Simulation summary

Formula	Space group	Functional	Result
WMo2Te4Se2	P-6m2, #187	HSE06 hybrid DFT	theoretical E_g (direct) 0.90 eV; theoretical E_g^SOC 0.69 eV; theoretical minimum direct band gap with spin-orbit coupling 0.69 eV
YNiCu	P-6m2, #187	r2SCAN meta-GGA	unscreened Drude ħω_p 4.66 eV; smallest principal Drude plasma energy ħω_p 4.04 eV; lowest-energy plasmon 12.49 eV; LSPR quality factor −ε′/ε″ (λ = 633 nm) 0.25; solar absorptance of an opaque sample 38 %; visible light transmittance of a 10 nm film 24 %
YScZr	C2/m, #12	r2SCAN meta-GGA	volume per atom 26.7 A^3/atom
Gd2Si2O7	P21/c	HSE06 hybrid DFT	theoretical E_g 6.44 eV